When a (001) slab of neodymium palladium silicide NdPd₂Si₂ (I4/mmm, no. 139) (a half-occupied layer of Nd termination above Si) is calculated with r2SCAN, the outward relaxation of surface Nd atoms relative to the slab center is -0.26 Å. When the (10-10) surface of YAgSn (P63mc) (ending in half a plane of Y over AgSn) is calculated with r2SCAN, the outward relaxation of surface Y atoms relative to the slab center is -0.48 Å.